Simulation summary

Within optB88-vdW, a neutral Pt-on-Ga antisite defect (Pt_{Ga}) (5-fold site) in Y2PtCu4Ga3 (space group P-4m2, No. 115) (30-atom cell, from the pure elements) (remark: doubtful: it includes the strain energy of another functional's geometry) is found to have a ΔEf of -0.30 eV.
Within PET-OMat-S (machine-learned potential), Ba2SiTeS3 (space group Cc, No. 9) is found to have an E_f of -1.46 eV/atom.
Within LDA, neutral O at an interstitial site (O_{i}) in scandium monoselenide (space group P6_3/mmc, No. 194) (36-atom cell) is found to have an electronic density of states near the Fermi level (within about 0.4 eV) of 0.610 states/eV per atom.
Within LDA, MoSiGe (space group P3_212, No. 153) is found to have a reflectance at 589 nm of 53.35 %, an optical constant n at 193 nm of 2.078 and an extinction coefficient at 193 nm of 3.714.